Simulation summary

FeGa2Te4 in P-42m (uniaxial strain ∥ [001]: -2.4%) was studied in WC (remark: not the ground state), where its density of states within about 0.2 eV of the Fermi level equals 0.346 states/eV per atom, its spin polarisation near the Fermi level equals -77.00 % and its largest spin moment on one atom equals 3.048 μB.